We ran DFT-r2SCAN on an O atom (bonded to 2 In and 1 Ga; 3.96 Å from the defect) at an O vacancy (charge +2; the missing O was bonded to 1 In, 1 Ga and 1 Zn; nearest metals Zn at 2.2 Å, Ga at 3.0 Å, Zn at 3.4 Å, In at 3.4 Å and Zn at 3.4 Å) in amorphous InGaZnO4 of low density (5.24 g/cm³) (remark: not checked against measurements; a learned potential made the glass; the structure isn't a minimum in HSE06; includes a lasting rearrangement of the glass; without the cell's charged background, about 0.2 eV higher per unit of positive charge; with the core hole its sign may differ) and found that its initial-state O 1s binding-energy shift (relative to its element's mean in the defect-free film) is -0.18 eV and its initial-state O 1s binding-energy shift (relative to the same atom without the defect) is -0.14 eV.